First-principles data

cubic CaInF₆ [Fm3̄m], (001) biaxial strain, ε = -1.5% / BEEF-vdW (remark: doubtful: the average over energy may be far from the value at the Fermi level itself, and can even change the other way) / D(E) averaged from about 0.2 eV below to about 0.2 eV above E_F 1.710 states/eV per atom
monoclinic CoRuNi₁₆ [C2/m], fixed CoRuCu₁₆ cell / DFT-HSE06 / magnetic moment 0.9 μB/atom
tetragonal CO₂ [P4₂/mnm], under 2 GPa / rev-vdW-DF2 / absorption edge at α = 10 μm⁻¹ 7.509 eV / reflectance at 589 nm 6.251 % / index of refraction at 589 nm 1.667 / k (589 nm) 0.000 / index of refraction at 193 nm 2.063 / k (193 nm) 0.000 [experimental value: CO2 (solid, Pa-3) at ambient pressure: refractive index 1.41 (at 589 nm)]
hexagonal Cd₂WNbN₄ [P6̄m2] / AM05 / D(E) averaged from about 0.2 eV below to about 0.2 eV above E_F 0.349 states/eV per atom
GePbC2 [P3m1] / r2SCAN+rVV10 / cell volume per atom 15 Å³ per atom
cubic Fe₃NiN₄ [P4̄3m] / PBEsol+DMFT / maximum long-time d-shell magnetic moment in the paramagnetic phase 0.291 μ_B / maximum instantaneous local moment of a d shell 1.899 μ_B / quasiparticle mass enhancement 1/Z 1.446
cubic Cs₂SbF₆ [Fm3̄m] / DFT-r2SCAN / aggregate compressional wave velocity V_P 2.284 km s⁻¹ / transverse acoustic velocity v_T in polycrystalline form 1.119 km s⁻¹ / Debye characteristic temperature from elastic data 134.1 K
rhombohedral Zr₂Al₃Ni [R3̄m] / DFT-PBEsol / formation energy from the elements -0.6 eV atom⁻¹